Computed values

With r2SCAN+U, we obtain for the (001) surface of MgFeSi2O6 (space group C2/c) (ending in O over O, O and Si) a magnetization integrated within the sphere around each topmost Fe atom of 3.42 μB.
Calculations on a (310) slab of AgMn4O8 (space group I4/m) (outermost layer O, subsurface 2 O) with r²SCAN yield a magnetization integrated within the sphere around each topmost Mn atom of 2.39 μB.